Ba2SrBi2 (No. 72) by r2SCAN+rVV10 → E(VB) − E(VB−1) 0.17 eV
NaPbAs (P63mc) by r2SCAN+rVV10 → E(VB) − E(VB−1) 0.82 eV
C6H6ClNO2 (No. 11) by r2SCAN+rVV10 → E(VB) − E(VB−1) 0.00 eV
La3AgSiTe7 (P63) by r2SCAN+rVV10 → E(VB) − E(VB−1) 0.01 eV
LiAcBiH (No. 156) by r2SCAN → E(VB) − E(VB−1) 0.00 eV
Tl3Pb2PaS6 (No. 12) by r2SCAN+rVV10 → E(VB) − E(VB−1) 0.06 eV
Mg2SnBr6 (No. 162) by r2SCAN+rVV10 → E(VB) − E(VB−1) 1.59 eV
HfZrPt2Sn2 (No. 6) by r2SCAN → E(VB) − E(VB−1) 0.00 eV
Tl2Ac2Ti3O10 (No. 139) by r2SCAN+rVV10 → E(VB) − E(VB−1) 0.00 eV
Na3Y3PtO8 (No. 166) by r2SCAN → E(VB) − E(VB−1) 0.01 eV
Ru3Al2Si3 (No. 2) by r2SCAN → E(VB) − E(VB−1) 0.87 eV
Tl2SrSnO6 (No. 146) by r2SCAN → E(VB) − E(VB−1) 0.00 eV
YNbON2 (P1) by r2SCAN → E(VB) − E(VB−1) 0.09 eV
Rb2TiPoS2 (No. 63) by r2SCAN+rVV10 → E(VB) − E(VB−1) 0.26 eV
RbThBS4 (No. 11) by r2SCAN → E(VB) − E(VB−1) 0.17 eV
Sr4(CN2)N2 (No. 62) by r2SCAN → E(VB) − E(VB−1) 0.00 eV
CaLa2B10O19 (No. 5) by r2SCAN → E(VB) − E(VB−1) 0.01 eV
Ca2ZnBi2 (No. 14) by r2SCAN+rVV10 → E(VB) − E(VB−1) 0.00 eV
C26H40P2 (No. 2) by r2SCAN+rVV10 → E(VB) − E(VB−1) 0.05 eV
RbLi2Br3 (No. 71) by r2SCAN+rVV10 → E(VB) − E(VB−1) 0.35 eV
C44H24N4 (No. 2) by r2SCAN+rVV10 → E(VB) − E(VB−1) 0.27 eV
C15H8O7S (P-1) by r2SCAN+rVV10 → E(VB) − E(VB−1) 0.00 eV
Cs3Y3HfS8 (No. 166) by r2SCAN+rVV10 → E(VB) − E(VB−1) 0.00 eV
Cs3HoTm2Se6 (No. 12) by r2SCAN+rVV10 → E(VB) − E(VB−1) 0.00 eV